Simulation summary

O2SnSr in Pmmn, #59 by HSE06 hybrid DFT => calculated band gap 1.8 eV
C6HF3N4 in P2_12_12_1, #19 by r2SCAN+rVV10 shifted to the HSE06 gap => static index of refraction (electronic only) 1.70, high-frequency dielectric constant 2.90, index of refraction at 589 nm 1.75, static electronic birefringence 0.102, birefringence at 589 nm 0.109, constringence 21
Ag6CaSc5 in Immm, #71 by r2SCAN meta-GGA => orbital-resolved DOS at EF for Ca 3d (eV⁻¹ per Ca atom) 0.50, orbital-resolved DOS at EF for Sc 3d (eV⁻¹ per Sc atom) 1.03, orbital-resolved DOS at EF for Ag 4d (eV⁻¹ per Ag atom) 0.063
Ir2Ni2Rh5 in P-1, #2 by r2SCAN meta-GGA => average volume of nickel atoms by Bader partitioning 10.1 Å3, average volume of rhodium atoms by Bader partitioning 13.7 Å3, average volume of iridium atoms by Bader partitioning 15.2 Å3